Simulation summary

At the r²SCAN level, Hf₂CO [P3̄m1] shows a directionally averaged resistivity–mean free path product of 23.23 10⁻¹⁶ Ω m², an in-plane ρλ product of 32.51 10⁻¹⁶ Ω m², a ρλ along the c-axis of 14.79 10⁻¹⁶ Ω m², a polycrystalline Poisson's ratio ν (Hill average) of 0.257, a polycrystalline longitudinal sound velocity of 5.449 km/s and a transverse sound velocity vt of the polycrystalline aggregate of 3.115 km/s. According to r²SCAN, NbMo₂ [I4/mmm] has a directionally averaged resistivity–mean free path product of 8.579 10⁻¹⁶ Ω m², an in-plane ρλ product of 8.054 10⁻¹⁶ Ω m², a ρλ along the c-axis of 9.863 10⁻¹⁶ Ω m², a polycrystalline Poisson's ratio ν (Hill average) of 0.314, a polycrystalline longitudinal sound velocity of 6.247 km/s and a transverse sound velocity vt of the polycrystalline aggregate of 3.256 km/s. According to PBEsol, NbRuRhAl [P4mm] has a directionally averaged resistivity–mean free path product of 10.43 10⁻¹⁶ Ω m², an in-plane ρλ product of 9.993 10⁻¹⁶ Ω m², a ρλ along the c-axis of 11.43 10⁻¹⁶ Ω m², a polycrystalline Poisson's ratio ν (Hill average) of 0.321, a polycrystalline longitudinal sound velocity of 6.122 km/s and a transverse sound velocity vt of the polycrystalline aggregate of 3.141 km/s. At the PBEsol level, RuIrAgCu [P3m1] shows a directionally averaged resistivity–mean free path product of 7.294 10⁻¹⁶ Ω m², an in-plane ρλ product of 5.911 10⁻¹⁶ Ω m², a ρλ along the c-axis of 13.71 10⁻¹⁶ Ω m², a polycrystalline Poisson's ratio ν (Hill average) of 0.321, a polycrystalline longitudinal sound velocity of 4.953 km/s and a transverse sound velocity vt of the polycrystalline aggregate of 2.542 km/s. According to r²SCAN, PtAu [P4/mmm] has a directionally averaged resistivity–mean free path product of 8.101 10⁻¹⁶ Ω m², an in-plane ρλ product of 7.363 10⁻¹⁶ Ω m², a ρλ along the c-axis of 10.13 10⁻¹⁶ Ω m², a polycrystalline Poisson's ratio ν (Hill average) of 0.425, a polycrystalline longitudinal sound velocity of 3.549 km/s and a transverse sound velocity vt of the polycrystalline aggregate of 1.285 km/s. At the PBEsol level, NbHfCN [P4/mmm] shows a directionally averaged resistivity–mean free path product of 7.455 10⁻¹⁶ Ω m², an in-plane ρλ product of 7.608 10⁻¹⁶ Ω m², a ρλ along the c-axis of 7.167 10⁻¹⁶ Ω m², a polycrystalline Poisson's ratio ν (Hill average) of 0.236, a polycrystalline longitudinal sound velocity of 7.095 km/s and a transverse sound velocity vt of the polycrystalline aggregate of 4.173 km/s. At the PBEsol level, WAlN₂ [P3m1] shows a directionally averaged resistivity–mean free path product of 11.83 10⁻¹⁶ Ω m², an in-plane ρλ product of 16.23 10⁻¹⁶ Ω m², a ρλ along the c-axis of 7.671 10⁻¹⁶ Ω m², a polycrystalline Poisson's ratio ν (Hill average) of 0.321, a polycrystalline longitudinal sound velocity of 6.588 km/s and a transverse sound velocity vt of the polycrystalline aggregate of 3.385 km/s. At the PBEsol level, HfWSi [P3m1] shows a directionally averaged resistivity–mean free path product of 18.51 10⁻¹⁶ Ω m², an in-plane ρλ product of 15.11 10⁻¹⁶ Ω m², a ρλ along the c-axis of 33.69 10⁻¹⁶ Ω m², a polycrystalline Poisson's ratio ν (Hill average) of 0.395, a polycrystalline longitudinal sound velocity of 4.159 km/s and a transverse sound velocity vt of the polycrystalline aggregate of 1.731 km/s. According to PBEsol, TaWC [P3m1] has a directionally averaged resistivity–mean free path product of 11.01 10⁻¹⁶ Ω m², an in-plane ρλ product of 11.61 10⁻¹⁶ Ω m², a ρλ along the c-axis of 9.970 10⁻¹⁶ Ω m², a polycrystalline Poisson's ratio ν (Hill average) of 0.257, a polycrystalline longitudinal sound velocity of 5.753 km/s and a transverse sound velocity vt of the polycrystalline aggregate of 3.290 km/s. At the WC level, SrSi₂ [P3̄m1] shows a directionally averaged resistivity–mean free path product of 32.27 10⁻¹⁶ Ω m², an in-plane ρλ product of 28.14 10⁻¹⁶ Ω m², a ρλ along the c-axis of 45.70 10⁻¹⁶ Ω m², a polycrystalline Poisson's ratio ν (Hill average) of 0.248, a polycrystalline longitudinal sound velocity of 5.500 km/s and a transverse sound velocity vt of the polycrystalline aggregate of 3.184 km/s. At the PBEsol level, W2RuCu [I4/mmm] shows a directionally averaged resistivity–mean free path product of 9.546 10⁻¹⁶ Ω m², an in-plane ρλ product of 8.390 10⁻¹⁶ Ω m², a ρλ along the c-axis of 13.18 10⁻¹⁶ Ω m² and a polycrystalline Poisson's ratio ν (Hill average) of 0.346. At the r²SCAN level, HfZrN2 [P4/mmm] shows a directionally averaged resistivity–mean free path product of 6.608 10⁻¹⁶ Ω m², an in-plane ρλ product of 6.610 10⁻¹⁶ Ω m², a ρλ along the c-axis of 6.604 10⁻¹⁶ Ω m², a polycrystalline Poisson's ratio ν (Hill average) of 0.253, a polycrystalline longitudinal sound velocity of 6.835 km/s and a transverse sound velocity vt of the polycrystalline aggregate of 3.932 km/s.